Neutral interstitial oxygen in ordered Mg0.2Hg0.4Zn0.4S [R3m, rhombohedral] (30-atom host supercell, chemical potentials taken from the elemental phases) was studied in WC (remark: doubtful: it includes the strain energy of another functional's geometry), where its E_f equals -0.65 eV.
Within DFT (PBEsol), a neutral nitrogen vacancy in Ti6N [P-31m, trigonal] (N-rich limit, 28-atom supercell) is found to have an E_f of 4.23 eV.
Within PET-OMat-S+D3(BJ) (machine-learned potential), a neutral Y-on-Sc antisite (site 1 of 3) in YScN2 [C2] (36-atom cell, from the pure elements) is found to have an E_f of 0.42 eV.
Within r2SCAN meta-GGA, neutral interstitial hydrogen in Ge7S3Se4 [Cm, monoclinic] (42-atom host supercell, chemical potentials taken from the elemental phases) (remark: doubtful: it includes the strain energy of another functional's geometry) is found to have an E_f of 1.69 eV.
Neutral antisite titanium on the copper sublattice in Al6CuTi [P4/mmm, tetragonal] (32-atom host supercell, chemical potentials taken from the elemental phases) was studied in DFT (PBEsol), where its E_f equals -1.62 eV.
A neutral gold vacancy (next to 1 Ag and 6 Ba) in AgAu2PdBa6 [R3, rhombohedral] (30-atom host supercell, chemical potentials taken from the elemental phases) was studied in BEEF-vdW (remark: doubtful: it includes the strain energy of another functional's geometry), where its E_f equals 1.65 eV.
A neutral P-on-Hg antisite in Cs4HgP2 [R-3m] (28-atom cell, from the pure elements) was studied in r2SCAN+rVV10 (remark: doubtful: it includes the strain energy of another functional's geometry), where its E_f equals 0.21 eV.
A neutral tellurium vacancy (next to 2 Cd and 2 Hg) in Hg2CdSeTe2 [Imm2, orthorhombic] (30-atom host supercell, chemical potentials taken from the elemental phases) was studied in r2SCAN meta-GGA, where its E_f equals 1.78 eV.
A neutral As vacancy in IrAsTe [Pmn21] (24-atom cell, from the pure elements) was studied in PET-OMat-S (machine-learned potential), where its E_f equals 3.09 eV.
Within DFT-LDA, a neutral tin vacancy (site 2 of 3) in ordered Sn0.25Si0.75 [P3m1, trigonal] (Si-rich limit, 36-atom supercell) (remark: doubtful: it includes the strain energy of another functional's geometry) is found to have an E_f of 3.70 eV.
Within BEEF-vdW, a neutral selenium vacancy in Sc2AsSe [P4/mmm, tetragonal] (32-atom host supercell, chemical potentials taken from the elemental phases) (remark: doubtful: it includes the strain energy of another functional's geometry) is found to have an E_f of 3.74 eV.
A neutral Au vacancy (site 1 of 5) in BaCaAu10 [Pmmm] (24-atom cell, from the pure elements) was studied in WC (remark: doubtful: it includes the strain energy of another functional's geometry), where its E_f equals 1.35 eV.
Within PET-MAD-S 1.6 (machine-learned potential), a neutral magnesium vacancy (site 2 of 3) in Al2Mg6Sr [P4/mmm, tetragonal] (72-atom host supercell, chemical potentials taken from the elemental phases) is found to have an E_f of 0.80 eV.
Neutral antisite nickel on the titanium sublattice in NiRh2Ti [P4/mmm, tetragonal] (32-atom host supercell, chemical potentials taken from the elemental phases) was studied in HSE06 hybrid DFT (remark: doubtful: it includes the strain energy of another functional's geometry), where its E_f equals 0.69 eV.
Within r2SCAN meta-GGA, neutral antisite gallium on the tin sublattice in Sn2GaY6 [P-62m, hexagonal] (27-atom host supercell, chemical potentials taken from the elemental phases) is found to have an E_f of 0.77 eV.
Within r2SCAN meta-GGA, a neutral tin vacancy (site 2 of 3) in Sn3CdPb3Te7 [P1, triclinic] (28-atom host supercell, chemical potentials taken from the elemental phases) is found to have an E_f of 1.06 eV.